DFT results

Crystal; Symmetry; Functional; Remark; Highest Γ-point phonon frequency [1/cm]
Ti4CrGe3; I4/mcm, #140; r2SCAN; without LO-TO splitting; 337